Simulation summary

We ran rev-vdW-DF2 on a single Ag_Si substitution in the top atomic plane of the Si-terminated (021) surface of C49-TiSi2 (lattice constants in the order a < c < b) (remark: this method missed its lab check on pure metals; the real surface would probably be partly covered by its own adatoms) and found that its substitution energy of Ag for Si relative to bulk Ag and bulk Si is 0.51 eV and its seg. energy (ref. like site at depth 5.4 Å, negative favors this site) is -1.14 eV.

We ran HSE06 hybrid DFT on Mg-site Tc (Tc(Mg)) in MgO (net magnetization 3 μB (q = +2), 2 μB (q = +1)) (remark: the carrier changes its orbital on the way; such barriers missed their lab check, and real ones can be far lower) and found that its ΔE_b for e⁻ capture (Marcus), initial charge state +2 is 1.25 eV, its classical barrier for hole capture at charge state +1 (configuration-coordinate diagram) is 0.70 eV and its hole capture barrier from Marcus theory (initial charge state +1) is 0.65 eV.

When the reaction Sc(acac)3(g) + SiH2Cl2(g) → ScSi(s) + 9/4 CH3C(O)CHCCH2(g) + 15/4 CO(g) + 15/4 H2(g) + 2 HCl(g) (acac: acetylacetonate) is calculated with ωB97M(2) with measured sublimation enthalpies and rev-vdW-DF2's formation energy of the solid (remark: the same calculation in ωB97M-V missed its lab check), the reaction enthalpy at 298 K is 14.40 eV.

We ran r2SCAN ΔSCF on HSE06 geometries on a Ga atom (bonded to 1 H at 1.77 Å, 3 N at 1.98 to 2.09 Å and 1 O at 2.04 Å; bonded to the added H; 0.7 Å into the GaN from the interface at the Ga face (0001) of GaN) at interstitial H (charge -1; 0.1 Å into the amorphous Al2O3 from the interface at the Ga face (0001) of GaN) in a stack of Al2O3/GaN(0001) stack (remark: atoms' shifts narrowly missed their lab check; one small model of the interface; the glass has partly ordered) and found that its ΔE_B(Ga 2p) relative to the same atom in the defect-free system is -0.82 eV.

When an O atom (neighbours In at 2.02 Å (which has 5 O), In at 2.05 Å (5 O), In at 2.19 Å (6 O); 2.14 Å from the defect) at an O vacancy (charge +2; the missing O was bonded to 4 In; nearest metals In at 2.3 Å, In at 2.3 Å, In at 2.5 Å, In at 2.7 Å and Ga at 3.8 Å) in non-crystalline In-Ga oxide of metal composition In:Ga = 2:1 (broadening width 1 eV, energies corrected to reproduce the experimental peak in ZnO) is calculated with r2SCAN with a full core hole (remark: such values missed their lab check; a learned potential made the glass), the O K-edge absorption threshold (taken at a cross-section of 0.25 Mb) is 531.31 eV, the normalized first moment of the O K-edge XAS spectrum over 528–548 eV is 538.43 eV, the position of the 1st of 3 absorption peaks at the O K edge is 533.2 eV, the energy position of oxygen K-edge XANES peak 2 of 3 is 538.6 eV and the energy of the 3rd of 3 peaks in the O K-edge XAS spectrum is 541.6 eV.

When TiAl3 [I4/mmm] (D0₂₂, (001)[110] shear, other stress components relaxed) is calculated with r2SCAN meta-GGA, the ΔV/V_0 at shear strain γ = 1.4% is 0.0 %, the ΔV/V_0 at shear strain γ = 3.5% is 0.1 %, the ΔV/V_0 at shear strain γ = 7% is 0.5 %, the ΔV/V_0 at shear strain γ = 10.5% is 1.0 %, the ΔV/V_0 at shear strain γ = 14% is 1.8 % and the ΔV/V_0 at shear strain γ = 17.5% is 2.7 %.

When diffusion of the pair of substitutional Cl and a vacancy on Ru sites along the coincidence interface of RuAl(110) with Ti-terminated TiN(111) (13:21 heterointerface supercell, azimuthal angle 11.3°, misfit strain of 1.7% and -1.2% accommodated in TiN) is calculated with DFT (PBEsol) (remark: the same calculation in r2SCAN missed its lab check; an idealized interface), the point-defect segregation energy from bulk RuAl (negative if exothermic) is -2.25 eV.

We ran DFT (PBEsol) on Zn,Mo co-doped antipolar orthorhombic Pbca ZrO2 with 3.12% Zn and 3.12% Mo on the cation sites (relaxed lattice parameters and positions (zero stress), one Zr30ZnMoO64 SQS, no configurational averaging) (remark: not checked against measurements) and found that its minimum pseudocubic lattice parameter is 5.014 angstrom, its pseudocubic lattice parameter b_pc, with a_pc ≤ b_pc ≤ c_pc is 5.067 angstrom and its length of the longest pseudocubic cell edge is 5.236 angstrom.

We ran transition-state theory on r2SCAN+rVV10 on the reaction O-H* + O-Al(OMe)2* → (O)2Al(OMe)* + MeOH (later ligand exchange; following O-H* + Al(OMe)3 → O-Al(OMe)2* + MeOH; the grafted Al is bonded to one O and two OH of the surface) on hydroxylated Al2O3(0001) of the α phase, with 15.3 bridging OH groups per nm² (1.37 nm² supercell) (remark: this method missed its lab check on barriers; the products lie above the transition state) and found that its log₁₀[k(100 °C)/s⁻¹] for the barrier-crossing step is 9.2, its log₁₀[k(200 °C)/s⁻¹] for the barrier-crossing step is 10.1, its log₁₀[k(300 °C)/s⁻¹] for the barrier-crossing step is 10.6 and its log₁₀[k(400 °C)/s⁻¹] for the barrier-crossing step is 11.0.

When the gas-phase protolysis WH2Cp2 + CH3SH → WH2(CH3S)Cp + CpH is calculated with transition-state theory with Eckart tunneling on PBE0-D3(BJ)//ωB97X-D3(BJ) (remark: the same calculation in ωB97M-V missed its lab check on rates; part of the path wasn't followed, so the barrier may be higher), the common logarithm of the high-pressure limiting rate coefficient in cm³ molecule⁻¹ s⁻¹ at 100 °C is -31.6, the common logarithm of the high-pressure limiting rate coefficient in cm³ molecule⁻¹ s⁻¹ at 200 °C is -28.0, the common logarithm of the high-pressure limiting rate coefficient in cm³ molecule⁻¹ s⁻¹ at 300 °C is -25.7 and the common logarithm of the high-pressure limiting rate coefficient in cm³ molecule⁻¹ s⁻¹ at 400 °C is -24.0.

We ran DFT (PBEsol) on Cl diffusion along the coincidence interface of Mo(110) with Ta-terminated WC-type TaN(0001) (matched at 15:14 surface cells, rotated by 0.4°, TaN strained by 1.4% and -0.7%) (remark: the same calculation in r2SCAN missed its lab check; an idealized interface) and found that its Cl interstitial/interstitialcy migration energy, [-111] direction is 2.61 eV and its Cl interstitial/interstitialcy migration energy, [1-12] direction is 2.46 eV.

When the reaction [Ce(H2O)8]³⁺ + C4H4O5²⁻ ⇌ [Ce(C4H4O5)(H2O)6]⁺ + 2 H2O in aqueous solution (ligand, in any protonation state: L-malate) is calculated with ωB97M-V/SMD//B3LYP-D4 with 12 explicit outer waters (remark: this method missed its lab check; the method's mean absolute error on like measurements is 2.5 log units), the decadic logarithm of the complexation constant at 25 °C is 10.3 and the standard Gibbs energy of reaction (Δ_rG°) at 25 °C is -58.7 kJ/mol.

We ran r2SCAN meta-GGA on a Zn atom (bonded to 4 O; 3.13 Å from the defect) at interstitial H (charge +1; as a hydroxyl; nearest metals Ga at 2.5 Å, In at 2.6 Å, In at 2.7 Å, Ga at 2.9 Å and Zn at 3.0 Å) in amorphous In-Ga-Zn oxide (In:Ga:Zn = 1:1:2) (remark: such values missed their lab check; a learned potential made the glass) and found that its nuclear quadrupole coupling constant C_Q of ⁶⁷Zn is -24.5 MHz and its electric-field-gradient (EFG) asymmetry η is 0.61.

We ran r2SCAN meta-GGA on P at an interstitial site (P(i)) in Mo3Si [Pm-3n] (phosphorus in its most stable position, adjacent to 1 Si and 3 Mo, with off-site displacement of host Si) and found that its energy quantum of the softest of the three localised phosphorus vibrations with the host held fixed is 42 meV, its second-lowest of the three local vibrational mode energies of P (host atoms fixed) is 42 meV and its vibrational quantum hν of P in a rigid host (stiffest of three modes) is 72 meV.

We ran r2SCAN meta-GGA on BeSe [F-43m] (stretched along [100], otherwise unconstrained) (remark: past the first instability in r2SCAN) and found that its lateral strain in the [010] direction at 45% elongation is -3.3 %, its lateral strain in the [010] direction at 47.5% elongation is -3.2 %, its lateral strain in the [010] direction at 50% elongation is -3.0 %, its lateral strain in the [010] direction at 52.5% elongation is -2.9 %, its lateral strain in the [010] direction at 55% elongation is -2.9 % and its lateral strain in the [010] direction at 57.5% elongation is -2.9 %.

We ran r2SCAN meta-GGA on an extra Ag atom in hydrogenated amorphous silicon carbonitride (SiCN:H) with 39% H (charge 0, mean over cells' lowest sites) (remark: not checked against measurements; the glass is a bond-switching model) and found that its solution energy relative to bulk Ag is 2.16 eV and its solution energy relative to an isolated Ag atom is -0.71 eV.